First-principles data

Calculations on Mg₂O₇Zn₅ (Imm2) (Imm2-ordered, unlike-pair fraction 43%) with HSE yield a ΔEf of -1.89 eV/atom.

Calculations on Cl₂F₂KTi (P4/mmm) with GGA-PBEsol yield a density of states N(E) averaged over approximately EF ± 0.2 eV of 0.405 states/eV per atom, a spin polarisation in the vicinity of the Fermi level of 99.87 % and a largest on-site spin moment of 0.679 μ_B.

With r²SCAN, we obtain for Ni₂P₂Ta (P3̄m1) a density of states N(E) averaged over approximately EF ± 0.2 eV of 0.512 states/eV per atom.

Calculations on β-O₇V₂Zn₂ (C2/m) (-4.5% (001) biaxial strain) with r²SCAN yield an average electron effective mass of 1.39 m₀.

Calculations on HfLaNO₂ (Imma) (P = 2.5 GPa) with GGA-PBEsol (remark: doubtful) yield a directional harmonic mean hole mass ⟨1/mh*⟩⁻¹ of 0.491 m₀.

With r2SCAN+SOC, we obtain for CF₃I₃Si (C2/m) a directional harmonic mean hole mass ⟨1/mh*⟩⁻¹ of 2.100 m₀.

Calculations on Al₂BaMn₂ (I4/mmm) (fixed BaMn₂Sn₂ cell) with optB86b-vdW yield a theoretical band gap of 0.00 eV.

Calculations on GePt₃ (P6₃/mmc) (fixed Ni₃Ge cell) with HSE yield a theoretical band gap of 0.00 eV.

With r²SCAN, we obtain for AsCaO₈PSr₂ (R3m) a volume per atom of 13.1 Å3/atom.

Calculations on B₄GaMg (P6/mmm) with GGA-PBEsol yield a ΔEf of 0.08 eV/atom.

Calculations on AgAuS (C2/c) with optB88-vdW (remark: doubtful: it includes the strain energy of another functional's geometry) yield a ΔEf of -0.01 eV/atom.

Calculations on C₆H₂₂Br₄N₂Sn (P1̄) (P = 1 GPa) with r2SCAN+D3(BJ) yield a frequency of the lowest Γ-point optical mode (negative values denote imaginary frequencies) of 38.71 cm^-1.

With EAM (force field), we obtain for Al₅Fe₄Ni (P4/mmm) a frequency of the lowest Γ-point optical mode (negative values denote imaginary frequencies) of 76.26 cm^-1.

With LAK, we obtain for ordered Ba₁.₅Sr₀.₅SnO₄ (Amm2) (remark: doubtful: it includes the strain energy of another functional's geometry) a ΔEf of -2.69 eV/atom.

With r2SCAN+rVV10, we obtain for ZnLa2MnO6 (R-3) a largest on-site spin moment of 2.614 μ_B and an element-resolved orbital moment for the most magnetic element of -0.018 μ_B.

With PET-MAD-S 1.6 (machine-learned potential), we obtain for ordered Sn₀.₁Ge₀.₁Si₀.₈ (Imm2) (remark: without LO-TO splitting) a maximum zone-center phonon frequency (no LO-TO splitting) of 495 cm^-1.

Calculations on O₂Y₂Zr (I4/mmm) with GGA-PBEsol yield a frequency of the lowest Γ-point optical mode (negative values denote imaginary frequencies) of 72.82 cm^-1.

Calculations on AgSc₂ (I4/mmm) (fixed Ti₂Ag cell) with r2SCAN+rVV10 yield a density of states N(E) averaged over approximately EF ± 0.2 eV of 1.579 states/eV per atom and an average vF of 2.634 10⁵ m/s.

Calculations on Ca₃N₃Nb (Cmcm) with GGA-PBEsol yield a frequency of the lowest Γ-point optical mode (negative values denote imaginary frequencies) of 40.19 cm^-1.

Calculations on Ca₂ClFeO₃ (P4/nmm) ((001) in-plane biaxial strain of +2%, no out-of-plane cell relaxation) with r²SCAN yield a net magnetization of 0.70 μB/atom.

With SevenNet-l3i5+D3(BJ) (machine-learned potential), we obtain for α-N (Pa-3) a volume per atom of 20.9 Å3/atom.

Calculations on CaAt2 (P-3m1) (+1% biaxial strain in the (0001) plane) with r2SCAN+rVV10 yield a directional harmonic mean hole mass ⟨1/mh*⟩⁻¹ of 0.522 m₀, an energy difference ΔE with respect to the unstrained lattice of 0.639 meV per atom and a mean in-plane stress σ∥ (positive = tensile) of 0.306 GPa.

With GGA-PBEsol, we obtain for LaSbSc (I4/mmm) a ΔEf of -0.91 eV/atom.

Calculations on FeNi₂Ta (I4/mmm) with GGA-PBEsol yield a volume per atom of 12.0 Å3/atom.

Calculations on ReS₃Se₃Sn₂ (Cm) with r2SCAN+rVV10 yield an average distance from the Sn site to its 6 nearest neighbors of 2.674 Å.

With PET-OMat-S (machine-learned potential), we obtain for C₂FeY₂ (C2/m) (+3% (001) biaxial strain) a volume per atom of 16.2 Å3/atom.

With r²SCAN, we obtain for LaMg₂O₆Ta (R3̄) (uniaxial [112̄0] strain of +2%) a volume per atom of 13.0 Å3/atom.

With GGA-PBEsol, we obtain for ScIn2Al2N5 (R3m) a volume per atom of 13.2 Å3/atom.

Calculations on Ga₂LaLuNi₄ (P6̄m2) with HSE yield a volume per atom of 16.9 Å3/atom.

With r2SCAN+D3(BJ), we obtain for C8H5ClN4 (P-1) (at 3 GPa) a frequency of the lowest Γ-point optical mode (negative values denote imaginary frequencies) of 39.60 cm^-1.

With HSE, we obtain for NbPtSn₂Te₈ (P3m1) (remark: doubtful: it includes the strain energy of another functional's geometry) a ΔEf of -0.25 eV/atom.

With HSE06@PBE, we obtain for O₈Sr₃Ta₂ (R3̄m) (uniaxial [11̄00] strain of -1%) (remark: doubtful: the cells may differ in a second way, such as a distortion that only some of them made, so their differences needn't come from the stated change) a theoretical band gap of 5.72 eV.